Q: What does HSEsol give for a neutral In interstitial in In5As2Sb3 (C2/m) (30-atom cell)?
A: The mean density of states in a window of roughly ±0.4 eV centred on EF is 0.383 states/eV per atom.

Q: What does HISS give for europium on the lanthanum site (Eu_La) in delafossite LaCuO₂ (12.5% Eu) (remark: doubtful)?
A: The theoretical maximum gap around the Fermi energy is 3.622 eV.

Task: estimate the SOGGA result for a (11-20)-oriented surface of intermetallic LiYbPb (P-6m2) (4.8 Å film).
Answer: mean density of states in a window of roughly ±0.2 eV centred on EF 0.688 states/eV per atom

Q: What does PET-OMAD-S (machine-learned potential) give for the (11-20) surface of HfTi2MoN4 (P-3m1) (7.3 Å film)?
A: The surface energy is 2.28 J m⁻².

Task: estimate the HISS result for a (1 0 0)-oriented surface of beryllium zinc sulfide (BeZnS₂) (Pna2₁) (12.4 Å film).
Answer: CBM depth below vacuum 2.46 eV

Q: What does PBEsol give for CaPbGeO₄ (Fdd2)?
A: The mean atomic volume is 14.8 Å³/atom.

Task: estimate the PBEsol result for a (311)-cut slab of intermetallic IrSn₂ (about 8 Å thick, with Ga for the outermost Sn).
Answer: mean NN distance 2.535 Å, height difference Δz between the highest and lowest atoms 6.018 Å and distance from a substituent to the closest unsubstituted atom of the slab 2.413 Å

Q: What does PBEsol give for a (0 1 0)-oriented surface of ruthenium iridium oxide (RuIrO₄) (Cmmm) (12.6 Å film)?
A: The surface energy is 1.51 J m⁻².